DFT-r2SCAN run on monoclinic HfO2(010) between Mo(110) electrodes with 5.6 more O per nm², O atom (bonded to 2 Hf at 2.01 to 2.16 Å and 1 Mo at 2.14 Å; 2.1 Å into the monoclinic HfO2(010) from the electrode's outer plane) in a stack (remark: one small model of the interface) finished: Bader charge of O (ground state) = -1.28 e, gain of electrons on the atom with a core hole (in the bands within about 1 eV of the Fermi level) = -0.03
harmonic transition-state theory on RPBE//rev-vdW-DF2 run on the reaction Sc(MeCp)* → Sc* + (MeCp)* on Al/Sc-terminated Al3Sc(111) (remark: a much lower path may exist; DFT didn't follow the whole path) finished: log10 of the forward rate constant in s⁻¹ (200 °C) = -12.6, log10 of the forward rate constant in s⁻¹ (300 °C) = -8.2, log10 of the forward rate constant in s⁻¹ (400 °C) = -5.1, log10 of the backward rate constant in s⁻¹ (300 °C, per site at unit coverages) = 6.7
B2GP-PLYP-D3(BJ)//ωB97X-D3(BJ) run on gas-phase DEA reaction MoH2F2 + e⁻ → MoHF2⁻ + H (remark: not checked against measurements; a ground state's spin is unsure) finished: thermochemical threshold energy at 0 K = 1.19 eV
DFT-r2SCAN run on AlN in P63mc, wurtzite structure, in hydrostatic tension (remark: on a coarse k-mesh that may miss the band edges) finished: band gap (at r2SCAN's highest stress) = 1.79 eV
r2SCAN+rVV10 run on bulk solid CoCl2 in R-3m, etch reaction CoCl2(s) + CO(g) → CoCl2(CO)(g) (remark: another spin state is close in energy) finished: overall reaction energy per atom removed = 1.51 eV
RPBE run on B31 nickel monosilicide, ruthenium–vacancy pair moving on the nickel sublattice, path: the lowest for long-range travel along one line (remark: a rival form or path lies close; not checked against measurements) finished: lowest principal value of the saddle's elastic dipole less the ground state's orientation average (positive if it expands the crystal) = -0.9 eV, middle principal value of the saddle's elastic dipole less the ground state's orientation average (positive if it expands the crystal) = 4.2 eV, highest principal value of the saddle's elastic dipole less the ground state's orientation average (positive if it expands the crystal) = 5.2 eV
HSE06 on r2SCAN geometries run on amorphous InGaZnO_x (In/Ga/Zn molar ratio 1/1/2), O atom (bonded to 2 In and 2 Zn; 2.96 Å from the defect) at an O vacancy holding two H (charge +2; as one H on metal and a hydroxyl; the missing O was bonded to 1 In, 1 Ga and 2 Zn; nearest metals In at 2.0 Å, Zn at 2.2 Å, Zn at 2.4 Å, Ga at 2.6 Å and Zn at 3.5 Å) (remark: such values missed their lab check; a learned potential made the glass; includes a lasting rearrangement of the glass) finished: quadrupole coupling C_Q of ¹⁷O = -3.14 MHz
r2SCAN+rVV10 run on single Ru adatom on a free-standing pristine 1H-WS2 monolayer, where it lands, in a periodic sheet of 81 atoms finished: highest filled level relative to the vacuum (on the atom's side) = -5.02 eV, lowest empty level relative to the vacuum (on the atom's side) = -4.24 eV
ωB97M-V/SMD//B3LYP-D4 run on HF attack on a Ge(SiH3)2(OH)-SiH3 cluster representing SiGe with Ge–Si bond rupture in aqueous medium, 3 further explicit waters, etchant at 1 mol/L, direct path with no adduct (remark: this method missed its lab check; the change with temperature is unreliable; ωB97M-V's barriers for Ge and SiGe are far above those from measured etch rates) finished: Gibbs energy barrier at 80 °C (largest rise from the reactants or any minimum reached first) = 167.7 kJ/mol, log10 of the Eyring rate per bond in s⁻¹ (80 °C, 1 mol/L of etchant) = -11.9
optB88-vdW//rev-vdW-DF2 run on Ru(C2H4)Cl3 adsorbed on Ru(0001) (remark: the same calculation in rev-vdW-DF2 missed its lab check; some starts fell apart, so it may be short-lived) finished: formation energy (against Ru(s), CH4(g), HCl(g) and H2(g)) = -2.00 eV
r2SCAN+rVV10 run on a free-standing (010) film of 10 cation layers cut from θ (C2/m) Al2O3, indexed on a 11.8 × 2.9 × 5.6 Å cell, bare (remark: this method missed its lab check) finished: change from the bulk in the spacing between cation layers 1 and 2 (counted from the surface, mean of both faces) = 0.2 %, change from the bulk in the spacing between cation layers 2 and 3 (counted from the surface, mean of both faces) = 0.0 %, change from the bulk in the spacing between cation layers 3 and 4 (counted from the surface, mean of both faces) = 0.6 %, change from the bulk in the spacing between cation layers 4 and 5 (counted from the surface, mean of both faces) = -0.1 %, change from the bulk in the spacing between cation layers 5 and 6 (counted from the surface, mean of both faces) = 0.2 %
r2SCAN+rVV10 run on polar orthorhombic HfO2 (space group 29) with cation-site Ca at 3.12% and compensating O vacancies on 1.56% of the O sublattice, clamped to the polar phase's (111) plane at +3% biaxial strain, in its own lowest orientation, one quasi-random Hf31CaO63 cell (remark: not checked against measurements) finished: energy relative to the polar Pca21 film = 0.0 meV per formula unit
DFT-r2SCAN run on amorphous InGaZnO_x (In/Ga/Zn molar ratio 1/1/4), Ga atom (bonded to 4 O; 3.48 Å from the defect) at interstitial H (charge -1; as a hydroxyl; nearest metals In at 2.4 Å, Zn at 2.5 Å, In at 2.6 Å, Zn at 2.6 Å and Ga at 3.5 Å) (remark: not checked against measurements; a learned potential made the glass; it may ionize in a larger cell; metals trap two of the electrons, and in HSE06 such forms are almost never as stable as charge +1; without the cell's charged background, about 0.2 eV higher per unit of positive charge; with the core hole its sign may differ) finished: initial-state Ga 1s binding-energy shift (relative to its element's mean in the defect-free film) = -0.22 eV, initial-state Ga 1s binding-energy shift (relative to the same atom without the defect) = -0.01 eV
LAK + Boltzmann transport with a constant mean free path run on ZrTiAs in I4/mmm, r2SCAN structure (remark: not checked against measurements) finished: transverse orbital magnetoresistance Δρ/ρ (averaged over three axes, with field times mean free path at 100 T nm) = 3.5 %, transverse orbital magnetoresistance Δρ/ρ (averaged over three axes, with field times mean free path at 1000 T nm) = 73 %, longitudinal orbital magnetoresistance Δρ/ρ (averaged over three axes, with field times mean free path at 100 T nm) = 1.6 %, longitudinal orbital magnetoresistance Δρ/ρ (averaged over three axes, with field times mean free path at 1000 T nm) = 26 %
DFT-r2SCAN run on amorphous indium gallium oxide with an atomic In:Ga ratio of 3:1, O atom (bonded to 3 In and 1 Ga; 2.68 Å from the defect) at interstitial H (charge +1; as a hydroxyl; nearest metals In at 2.4 Å, Ga at 2.7 Å, In at 2.7 Å, In at 2.8 Å and In at 2.9 Å) (remark: such values missed their lab check; a learned potential made the glass) finished: quadrupole coupling C_Q of ¹⁷O = -2.35 MHz, field-gradient asymmetry η = 0.65
DFT-r2SCAN run on Au self-diffusion in bulk fcc Au (remark: this method missed its lab check) finished: activation energy including any defect formation = 0.94 eV